According to vdW-DF3-opt2, Na substituting for Si in fluorite-type CoSi2 (Fm-3m) (1 in 16) has an electronic DOS in a window of about ±0.4 eV centered on the Fermi energy of 0.438 states/eV per atom. According to r2SCAN, the point defect Si(In) in orthorhombic Pd₅In₂Ge (Pbam) (1 out of 8) has an electronic DOS in a window of about ±0.4 eV centered on the Fermi energy of 0.347 states/eV per atom. According to r²SCAN+SOC, the point defect Si(Al) in cubic Nb₆PtAl (Pm3̄) (1 out of 4) has an electronic DOS in a window of about ±0.4 eV centered on the Fermi energy of 1.082 states/eV per atom. According to HSE06, Cu substituting for Fe in CaIrFeGe2 (I-4m2) (1 in 5) has an electronic DOS in a window of about ±0.4 eV centered on the Fermi energy of 0.315 states/eV per atom, a spin polarization ratio near the Fermi energy of 15.80 %, a total magnetic moment per cell of 12.41 Bohr magnetons and a maximum local spin moment of 3.193 Bohr magnetons. At the r²SCAN+rVV10 level, tetragonal Ca₃Ni₄Si₄N₃ (I4/mmm) shows an electronic DOS in a window of about ±0.4 eV centered on the Fermi energy of 0.252 states/eV per atom. At the mBEEF level, the neutral point defect Cr(V) (next to 4 Cr, 1 Mn and 9 V) in tetragonal V₄CrMn (P4/mmm) (simulation box of 24 atoms) shows an electronic DOS in a window of about ±0.4 eV centered on the Fermi energy of 0.818 states/eV per atom. According to r2SCAN, a neutral Si vacancy (site 2 of 7) in Sn4GeSi7 (Cm) (36-atom cell) has an electronic DOS in a window of about ±0.4 eV centered on the Fermi energy of 0.155 states/eV per atom. At the r2SCAN level, a neutral In-on-Ca antisite in Ca3CoIn3Sn2 (P-62m) (27-atom cell) shows an electronic DOS in a window of about ±0.4 eV centered on the Fermi energy of 0.319 states/eV per atom. At the PBEsol level, the point defect Ta(Sr) in cubic perovskite strontium ferrate(IV) (1 out of 7) (remark: doubtful: the cell isn't fully relaxed) shows an electronic DOS in a window of about ±0.4 eV centered on the Fermi energy of 0.368 states/eV per atom, a spin polarization ratio near the Fermi energy of -47.44 %, a total magnetic moment per cell of 21.96 Bohr magnetons and a maximum local spin moment of 2.700 Bohr magnetons. According to HSE06, the point defect Nb(Mo) in tetragonal vanadyl molybdate (P4/n) (1 out of 4) has an electronic DOS in a window of about ±0.4 eV centered on the Fermi energy of 0.117 states/eV per atom, a spin polarization ratio near the Fermi energy of 100 %, a total magnetic moment per cell of 3 Bohr magnetons and a maximum local spin moment of 0.570 Bohr magnetons. According to LDA, the point defect Zr(Ca) in tetragonal CaMgLa₂ (P4/mmm) (1 out of 8) has an electronic DOS in a window of about ±0.4 eV centered on the Fermi energy of 1.354 states/eV per atom. At the rVV10 level, La2Te5 (Cmcm) shows an electronic DOS in a window of about ±0.4 eV centered on the Fermi energy of 0.259 states/eV per atom. At the HSE06 level, the neutral point defect Ge(C) in monoclinic Ge₅Si₂C (Pm) (simulation box of 32 atoms) shows an electronic DOS in a window of about ±0.4 eV centered on the Fermi energy of 0.029 states/eV per atom. At the r²SCAN+SOC level, the point defect Pd(W) in alpha-tungsten (1 out of 32) shows an electronic DOS in a window of about ±0.4 eV centered on the Fermi energy of 0.446 states/eV per atom. According to optPBE-vdW, the neutral point defect Te(Hf) in tetragonal Hf₂NbTe₂ (I4/mmm) (simulation box of 25 atoms) has an electronic DOS in a window of about ±0.4 eV centered on the Fermi energy of 0.521 states/eV per atom. At the r²SCAN-L level, Bi substituting for Sb (4-fold site) in LaCu2Sb2 (Cmme) (1 in 12) shows an electronic DOS in a window of about ±0.4 eV centered on the Fermi energy of 0.294 states/eV per atom.